compound & space group & method & result \\
\hline
CoAsP & Pbca & HSE06 & calculated E_gap 1.20 eV \\
(112) MoHf4Ge3 surface & I4/mcm & r²SCAN & work function Φ 3.78 eV \\